{"compound": "Ba5Sr2", "system": "(11-20) film, about 10 Å thick ({110} on the underlying cubic axes), with K for the outermost Ba", "method": "r2SCAN", "work function [eV]": 2.30}
{"compound": "BaGe4Rh6", "space_group": "P-6m2, #187", "system": "neutral B_{i}, 33-site supercell", "method": "PBEsol", "density of states within about 0.4 eV of the Fermi level [states/eV per atom]": 0.384}
{"compound": "Br6Cs2HgPt", "space_group": "I4/mmm, #139", "method": "PBEsol", "remark": "doubtful", "static dielectric constant": 15.9}
{"compound": "PSZr(100) surface", "space_group": "P4/nmm, #129", "system": "8.9 Å thick film", "method": "PBEsol", "density of states within about 0.2 eV of the Fermi level [states/eV per atom]": 0.584}
{"compound": "B4HfTi", "space_group": "I-4m2, #119", "system": "Ag_{Ti}, 1 in every 9 substituted", "method": "LDA", "calculated gap between filled and empty levels [eV]": 0.000}
{"compound": "Ag2Al6As3PTe4", "space_group": "Fmm2", "method": "LDA", "remark": "doubtful: it includes the strain energy of another functional's geometry", "energy of mixing from AgAl3As2Te2 and AgAl3P2Te2 in the P-4m2 structure [meV/atom]": 0.894}
{"compound": "C2GeInSc4", "space_group": "P-6m2, #187", "system": "neutral V_{C}, 32-site supercell", "method": "r2SCAN", "density of states within about 0.4 eV of the Fermi level [states/eV per atom]": 0.385}
{"compound": "Ag2MgS4Sn", "space_group": "P-42m, #111", "system": "Zn_{Ag}, 1 in every 8 substituted", "method": "PBEsol", "substitution energy [eV]": -0.70}